HSE06 run on C_i near SiO2/4H-SiC on the polar (0001) and (0001̄) faces (model 3), 4.9 Å deep in amorphous SiO2, counted from interface 1 (Si face (0001) of 4H-SiC), coordinated by 1 O and 1 Si at charge +2, by 1 O and 2 Si at charge -1 (remark: one site in one model; includes a wider rearrangement of the stack; this method missed its lab check; includes rebonding) finished: Franck–Condon level for -1 → 0 above the valence band top of 4H-SiC = 0.93 eV, E(q = 0, geometry of q = -1) − E(q = 0, relaxed geometry) = 1.72 eV, ΔQ between the relaxed geometries of charge states 0 and -1 = 16.1 amu^½ Å